Simulation summary

Al1 Pt2 Rh1 (P4/mmm)
functional: DFT (PBEsol)
stiffness matrix element C13: 191.3 GPa
stiffness matrix element C33: 356.2 GPa
stiffness matrix element C44: 143.0 GPa
Poisson's ratio (Voigt–Reuss–Hill average): 0.301
longitudinal wave velocity of the polycrystalline aggregate: 5.159 km s⁻¹
vt (polycrystal): 2.752 km s⁻¹

Co1 Ni4 Pt3 (P4/mmm)
functional: DFT (PBEsol)
stiffness matrix element C13: 202.0 GPa
stiffness matrix element C33: 300.5 GPa
stiffness matrix element C44: 140.4 GPa
largest local spin magnetic moment μ_spin: 1.853 μB
Poisson's ratio (Voigt–Reuss–Hill average): 0.315
longitudinal wave velocity of the polycrystalline aggregate: 5.103 km s⁻¹

Cd1 K1 Na1 Se2 (I-4m2)
functional: DFT-LDA
stiffness matrix element C13: 17.15 GPa
stiffness matrix element C33: 56.47 GPa
stiffness matrix element C44: 3.44 GPa
Poisson's ratio (Voigt–Reuss–Hill average): 0.355

CuGePTe (R3m)
functional: DFT (PBEsol)
stiffness matrix element C13: 47.72 GPa
stiffness matrix element C33: 120.3 GPa
stiffness matrix element C44: 28.40 GPa
Poisson's ratio (Voigt–Reuss–Hill average): 0.399

Ni1 Ti2 W1 (P4/mmm)
functional: DFT (PBEsol)
stiffness matrix element C13: 126.8 GPa
stiffness matrix element C33: 278.5 GPa
stiffness matrix element C44: 64.09 GPa
unscreened plasma energy averaged over polarisation directions: 4.796 eV
Drude plasma frequency for light polarized in the basal plane: 5.135 eV
Drude ħω_p (c-axis component): 4.034 eV

Cu1 O1 Se1 Y1 (P4/nmm)
functional: DFT (PBEsol)
stiffness matrix element C13: 61.98 GPa
stiffness matrix element C33: 113.5 GPa
stiffness matrix element C44: 30.04 GPa
Poisson's ratio (Voigt–Reuss–Hill average): 0.307
longitudinal wave velocity of the polycrystalline aggregate: 4.764 km s⁻¹
vt (polycrystal): 2.513 km s⁻¹

O6 Si2 Zr1 (P-31m)
functional: DFT-LDA
stiffness matrix element C13: 172.3 GPa
stiffness matrix element C33: 397.0 GPa
stiffness matrix element C44: 165.8 GPa
Poisson's ratio (Voigt–Reuss–Hill average): 0.268
longitudinal wave velocity of the polycrystalline aggregate: 9.843 km s⁻¹
vt (polycrystal): 5.541 km s⁻¹

Ag1 In1 Se4 Si1 (I-4)
functional: DFT (PBEsol)
stiffness matrix element C13: 26.95 GPa
stiffness matrix element C33: 49.32 GPa
stiffness matrix element C44: 24.46 GPa
Poisson's ratio (Voigt–Reuss–Hill average): 0.269
longitudinal wave velocity of the polycrystalline aggregate: 3.350 km s⁻¹
vt (polycrystal): 1.883 km s⁻¹

NbZnPt2 (P4/mmm)
functional: DFT (PBEsol)
stiffness matrix element C13: 169.7 GPa
stiffness matrix element C33: 361.0 GPa
stiffness matrix element C44: 35.40 GPa
Poisson's ratio (Voigt–Reuss–Hill average): 0.383
longitudinal wave velocity of the polycrystalline aggregate: 4.501 km s⁻¹
vt (polycrystal): 1.960 km s⁻¹

Ga1 N2 Y1 (P-4m2)
functional: AM05
stiffness matrix element C13: 112.8 GPa
stiffness matrix element C33: 164.9 GPa
stiffness matrix element C44: 26.55 GPa
Poisson's ratio (Voigt–Reuss–Hill average): 0.386
longitudinal wave velocity of the polycrystalline aggregate: 5.726 km s⁻¹
vt (polycrystal): 2.463 km s⁻¹

Cu1 La1 Pd1 Zn1 (R3m)
functional: HSE06 hybrid DFT
stiffness matrix element C13: 46.71 GPa
stiffness matrix element C33: 106.5 GPa
stiffness matrix element C44: 21.66 GPa
Poisson's ratio (Voigt–Reuss–Hill average): 0.329
longitudinal wave velocity of the polycrystalline aggregate: 3.819 km s⁻¹
vt (polycrystal): 1.929 km s⁻¹

LaAuCuGa (R3m)
functional: DFT (PBEsol)
stiffness matrix element C13: 70.36 GPa
stiffness matrix element C33: 96.59 GPa
stiffness matrix element C44: 25.06 GPa
unscreened plasma energy averaged over polarisation directions: 4.372 eV
Drude plasma frequency for light polarized in the basal plane: 4.967 eV
Drude ħω_p (c-axis component): 2.829 eV

Al4 N3 P1 (I-42m)
functional: DFT (PBEsol)
stiffness matrix element C13: 127.3 GPa
stiffness matrix element C33: 186.5 GPa
stiffness matrix element C44: 128.2 GPa
Poisson's ratio (Voigt–Reuss–Hill average): 0.268
empirically predicted hardness HV: 13.02 GPa
longitudinal wave velocity of the polycrystalline aggregate: 9.502 km s⁻¹

LaLuS2 (P4/mmm)
functional: HSE06 hybrid DFT
stiffness matrix element C13: 26.65 GPa
stiffness matrix element C33: 232.4 GPa
stiffness matrix element C44: 20.88 GPa
Poisson's ratio (Voigt–Reuss–Hill average): 0.306

Cd4 Mg1 Se1 Te4 (R3m)
functional: DFT (PBEsol)
stiffness matrix element C13: 28.76 GPa
stiffness matrix element C33: 67.10 GPa
stiffness matrix element C44: 11.65 GPa
Poisson's ratio (Voigt–Reuss–Hill average): 0.352
longitudinal wave velocity of the polycrystalline aggregate: 3.331 km s⁻¹
vt (polycrystal): 1.590 km s⁻¹

Ba3 Lu2 O6 (I4/mmm)
functional: DFT (PBEsol)
stiffness matrix element C13: 61.54 GPa
stiffness matrix element C33: 147.3 GPa
stiffness matrix element C44: 38.56 GPa
Poisson's ratio (Voigt–Reuss–Hill average): 0.315
longitudinal wave velocity of the polycrystalline aggregate: 4.537 km s⁻¹
vt (polycrystal): 2.360 km s⁻¹